BeAg2SiTe4 (I-4, tetragonal); r2SCAN and r2SCAN+rVV10; refractive indices for light polarised (across c): 3.022; refractive indices for light polarised (along c): 2.991